Computed values

| crystal | system | theory | remark | Hf 4f7/2 BE (vs. E_vac of the adsorbate-free surface, one-point calibration to experiment) [eV] |
|---|---|---|---|---|
| a-HfO2 (6.7 OH/nm²) | surface Hf atom (bonded to 7 O; 2.5 Å below the adsorbate-free surface's top heavy atom) beside intact adsorbed AlMe3, adsorption density 0.84 nm⁻² | r2SCAN ΔSCF on r2SCAN+rVV10 geometries | its lab check passed, but had no case like this; one small patch, and a learned potential made the glass; its calibration, in a metal, may not carry over; a bond of the surface opens; less sure for a transition metal in a compound | 21.15 |